DFT results

barium palladium phosphide (BaPd₂P₂) (space group P4/mmm) by r²SCAN => E_form -0.90 eV per atom
AgRhGeS4 (space group Imma) by r²SCAN => E_form -0.47 eV per atom
In2AsP (space group P-4m2) by r2SCAN+rVV10 => E_form -0.35 eV per atom
(H₃O)CdCl₃ (space group Pnma) by r2SCAN+rVV10 => E_form -1.11 eV per atom
CsSnSe2S (space group P-1) by r2SCAN+rVV10 => E_form -0.85 eV per atom
BiAs₂S₄ (space group P1) by r2SCAN+rVV10 => E_form -0.18 eV per atom
Y₂CH₂ (space group P-3m1) by r²SCAN => E_form -0.68 eV per atom
Ca₃(BH₄)₃(BO₃) (space group Cmc2₁) by r²SCAN => E_form -1.09 eV per atom
RuO(SO₄) (space group C2/c) by r²SCAN => E_form -1.21 eV per atom
calcium oxide (CaO₂) (space group C2/c) by r²SCAN => E_form -2.16 eV per atom; vs experiment: CaO2 (I4/mmm): formation enthalpy -157.5 kcal/mol, or -2.277 eV/atom
strontium silver fluoride (SrAg₄F₁₂) (space group Im-3m) by r²SCAN => E_form -1.76 eV per atom
TlH5P2O8 (space group C2/c) by r²SCAN => E_form -1.64 eV per atom
NaInO2 (space group R-3m) by r²SCAN => E_form -1.88 eV per atom
CaAl2Ge2O8 (space group P-3) by r²SCAN => E_form -2.66 eV per atom
aluminum titanium oxide (Al₂Ti₇O₁₅) (space group C2/m) by r2SCAN+U => E_form -3.25 eV per atom
cesium sodium thallium fluoride (Cs₂NaTlF₆) (space group Fm-3m) by r²SCAN => E_form -2.69 eV per atom
Ba2Cu3F12 (space group P-1) by r²SCAN => E_form -2.67 eV per atom
Mg₂Ga₂Se₂S₃ (space group P-3m1) by r2SCAN+rVV10 => E_form -1.18 eV per atom
tungsten molybdenum sulfide (WMo₂S₆) (space group P3m1) by r2SCAN+rVV10 => E_form -0.96 eV per atom
Ag2GaAlO4 (space group I-4) by r²SCAN => E_form -1.71 eV per atom
EuTiO₃Cl (space group C2/m) by r²SCAN => E_form -3.12 eV per atom
Rb2AgIrCl6 (space group Fm-3m) by r2SCAN+rVV10 => E_form -1.39 eV per atom
B2S2O9 (space group C2) by r2SCAN+rVV10 => E_form -1.78 eV per atom
scandium titanium nitride (Sc₂TiN₃) (space group I4/mmm) by r²SCAN => E_form -2.08 eV per atom